crystal & system & functional & remark & result \\
\hline
[Ni(H$_{2}$PO$_{4}$)$_{3}$(H$_{2}$O)$_{3}$]- in aqueous media & octahedral, triplet, ligand bound by 3 phosphoryl O, protonated at phosphoryl O ×6; ligand, in any protonation state: phosphate & B3LYP-D4/C-PCM with no outer waters & - & shortest Ni–O bond length to the ligand's phosphoryl O atoms 2.049 Å; longest Ni–phosphoryl O bond length 2.104 Å; d$_{min}$(Ni–OH2) 2.112 Å; maximum Ni–O(water) bond length 2.121 Å \\
the reaction Al(CH3O)(CH3)* → Al(CH3O)* + CH3* on Al-terminated D023-ZrAl3(110) & - & optB88-vdW//rev-vdW-DF2 & the same calculation in rev-vdW-DF2 missed its lab check & activation barrier relative to the adsorbed reactant 0.95 eV \\